Calculated properties

C13H15N3S (Cc) by r2SCAN+rVV10 => electron occupation of the 3p subshell per sulfur atom 3.9, sulfur 3p band centre (filled states only, valence band top at zero) -3.07 eV
RaEuF5 (C2/c) by DFT-r2SCAN => principal EFG component Vzz at the Ra site 11.2 ×10²¹ V/m², Ra-site field-gradient asymmetry parameter 0.53
Ca2Au3In4Ge2 (Cmmm) by DFT-r2SCAN => spectral extent of optical hyperbolicity 0.00 eV, average interband ε₂ between 800 and 2500 nm 32
MgTi2CoIr2Al2 (P-4m2) by DFT-r2SCAN => average Bader volume of Mg 5.2 Å3, average Bader volume of Ti 9.7 Å3, average Bader volume of Co 14.3 Å3, average Bader volume of Ir 30.6 Å3, average Bader volume of Al 7.1 Å3
brannerite-type ThTi2O6 by DFT-r2SCAN => electron effective mass 2.30 mₑ
Ti8IrSn2 (Immm), Ir-193 Mossbauer data by DFT-r2SCAN => chemical isomer shift of Ir relative to iridium metal 2.56 mm/s
Hg(NO3)I (Pnma) by DFT-HSE06 => computed smallest direct gap 3.65 eV, computed Eg^SOC 3.60 eV, computed minimum vertical band gap in the presence of SOC 3.60 eV
Gd2Ti2O7 (Cmc21) by DFT-r2SCAN => electron occupation of the 2p subshell per oxygen atom 4.9, oxygen 2p band centre (filled states only, valence band top at zero) -2.16 eV